Simulation summary

According to r2SCAN, Mg₃ZrPt₄ in P4/mmm has a principal component of the electric field gradient at the zirconium site of -3.86 ×10²¹ V/m², an EFG asymmetry parameter η at the Zr site of 0.00, a magnitude of CQ(Zr) of 16.4 MHz and a max. NQR freq. (Zr) of 4.93 MHz.